First-principles data

CuP2Se6 (space group C2/c, monoclinic) by r2SCAN+rVV10 → product of resistivity and electron mean free path along the least favourable axis 112 ×10⁻¹⁶ Ω m²
MnFe4Ga (space group P-1) by r2SCAN meta-GGA → product of resistivity and electron mean free path along the least favourable axis 16.2 ×10⁻¹⁶ Ω m², spin polarisation of the current 78 %
Ba2CaPt4In3 (space group P-4m2, tetragonal) by r2SCAN meta-GGA → product of resistivity and electron mean free path along the least favourable axis 25.4 ×10⁻¹⁶ Ω m²
Nb3WS8 (space group R3m, rhombohedral) by r2SCAN+rVV10 → product of resistivity and electron mean free path along the least favourable axis 477 ×10⁻¹⁶ Ω m², spin polarisation of the current 17 %
La2MgIr3Sn4 (space group P-4m2, tetragonal) by r2SCAN meta-GGA → product of resistivity and electron mean free path along the least favourable axis 55.1 ×10⁻¹⁶ Ω m²
La2Au6In (space group P-3m1, trigonal) by r2SCAN meta-GGA → product of resistivity and electron mean free path along the least favourable axis 18.6 ×10⁻¹⁶ Ω m²
NiPt3Zn4 (space group I4/mmm, tetragonal) by r2SCAN meta-GGA → product of resistivity and electron mean free path along the least favourable axis 14.2 ×10⁻¹⁶ Ω m²
bismuth antimonide (BiSb) (space group R-3m, rhombohedral) by r2SCAN+rVV10 → product of resistivity and electron mean free path along the least favourable axis 155 ×10⁻¹⁶ Ω m²